(cyclopentadienyl)trimethoxohafnium adsorbed on a full inhibitor layer of butanethiol (bound by BuSH → C4H9S* + ½ H2; 5.7 per nm²), less one molecule per cell, on clean ruthenium (0001) surface (lateral cell area 1.57 nm², under 10 Pa of gas) was studied in transition-state theory on optB88-vdW//r2SCAN+rVV10 (remark: not checked against measurements; with estimated vibrations), where its lg θeq for molecular adsorption at 250 °C, with no reactions considered equals -6.3.
Within one-shot HSE06 on r2SCAN+rVV10 orbitals and geometries, a vacuum-separated HfO2 (-101) slab containing 10 cation layers and constructed from the monoclinic structure (space group P21/c) (uncovered surfaces) (remark: not checked against measurements) is found to have an E_surf (mean of both faces) of 1.47 J/m² and a ΔE vs. bulk monoclinic (P21/c) of 318.6 meV per cation.
Within HSE06 hybrid DFT, interstitial Se inside the layer in free-standing monolayer WSe2 (2H) under 4% biaxial tension (remark: the same atoms are lower as another defect; not checked against measurements) is found to have a binding energy of the free neutral atom to the sheet (positive if bound) of -1.49 eV.
the reaction AlCpCl* → Al(Cp)* + Cl* on Al-terminated RuAl(100) was studied in harmonic transition-state theory on RPBE//rev-vdW-DF2 (remark: a lower minimum than the products' lies just after the saddle), where its log10(k_rev/s⁻¹) at 300 °C, per site at unit coverages equals 8.9.
a single Be atom inserted into an amorphous SiCN:H network with 39 at.% H (total charge 0, sample mean over the set of cells) was studied in r2SCAN meta-GGA (remark: the glass is a bond-switching model), where its Bader atomic charge of Be at the migration starting point equals 1.70 e, its net spin moment at the start of migration equals 0 μB, its nearest-neighbor distance of Be in the initial state of migration equals 1.42 Å and its elastic strain energy of the glass network at the start of migration equals 5.06 eV.
B-doped layered hexagonal GaN (16.7% of cation sites, layers held flat) (-2% biaxial strain relative to the wurtzite phase's (0001) plane, one Ga40B8N48 SQS cell) was studied in r2SCAN+rVV10 (remark: not checked against measurements), where its cell parameter a equals 3.009 Å and its c lattice parameter equals 5.716 Å.
a Si dangling bond (backed by three O) near the interface of SiO2 on Si0.5Ge0.5(001) strained to Si (3.6 Å into the amorphous SiO2 from interface 2, total charge +1, reaction: Si-H + H on an anion → bare Si + H2) was studied in r2SCAN meta-GGA (remark: one path at one site in one model; the same calculation in HSE06 missed its lab check), where its Ea,fwd equals 0.69 eV, its reverse activation energy equals 0.32 eV and its reaction energy ΔEr (EFS − EIS) equals 0.37 eV.
The reaction H2O(g) → OH* + H* (dissociative adsorption; OH goes to the Ga atom and H to the N atom) at two bonded surface atoms (bare Ga and bare N) on GaN(10-10) surface without adsorbates (in-plane supercell area 1.32 nm²) was studied in rev-vdW-DF2//r2SCAN+rVV10 (remark: not checked against measurements), where its reaction energy relative to the separated reactants equals -2.27 eV.